Formula  Symmetry  System  Functional  Remark  Result
Fe₃CoNi  P4mm  -  hybrid DFT (HSE06)  -  computed band gap 0.00 eV
NaFeF₃ (sodium iron trifluoride)  Pnma  (100) face, t_film = 8.5 Å  hybrid DFT (HSE06)  -  largest spin moment on one atom 3.593 μB
NiCuAl₂(110) surface  Fm-3m  t_film = 8.2 Å  DFT (LDA)  doubtful: it includes the strain energy of another functional's geometry  surface energy 1.57 J/m2
Mg3Pt7  C2/m  (100) surface, 13.9 Å film  DFT (PBEsol)  -  surface energy 1.63 J/m2
HfNi6Zn  P-6m2  -  DFT (r2SCAN)  -  transverse speed of sound in a polycrystal 2.390 km/s; elastic Debye temperature 351.0 K
K₂CdO₂(010) surface  Pbcn  t_film = 9.2 Å  DFT (r2SCAN)  -  ionization potential 3.41 eV
Ba₃Pd₂Ge₄(110) surface  C2/m  t_film = 4.0 Å  DFT (r2SCAN)  -  mean distance to the nearest neighbour 2.627 Å; distance between the film's outermost nuclei 2.811 Å; shortest distance between two atoms 2.300 Å
SrW2O6  C2/m  -  DFT (PBEsol)  without LO-TO splitting  highest zone-center phonon 763 cm-1
YbMgSn  P-62m  -  DFT (PBEsol)  -  volume 25.1 Å³/atom
KNa₂Ag₃P₂  R-3m  -  hybrid DFT (HSE06)  -  computed widest gap near the Fermi level 1.133 eV; computed gap between filled and empty levels 1.133 eV
Ca₅Ag  C2/m  point defect v_Ca⁰ (12-fold site), calculated in a cell of 36 atoms  DFT (r2SCAN)  -  mean outward shift of the defect site's first shell of neighbours -0.014 Å; largest shift of a host atom 0.092 Å
SrAg₂S₂  Fddd  point defect La_Sr, 1 in every 6 substituted  r²SCAN+rVV10  -  computed widest gap near the Fermi level 1.174 eV; computed gap between filled and empty levels 0.000 eV